{"formula": "amorphous InGaZnO4 of low density (4.75 g/cm³)", "case": "O atom (of those within 4 Å) whose 1s level changes most at an O vacancy holding one H (charge -1; with two electrons trapped on metals)", "xc": "LAK on r2SCAN geometries", "remark": "such values missed their lab check; a learned potential made the glass; some sites may ionize in a larger cell; some sites aren't minima in HSE06; some sites include a lasting rearrangement of the glass; most sites are probably less stable than at charge +1", "size of the quadrupole coupling C_Q of ¹⁷O (mean over the 6 sites where it's bonded to 1 In, 1 Ga and 1 Zn) [MHz]": 4.59}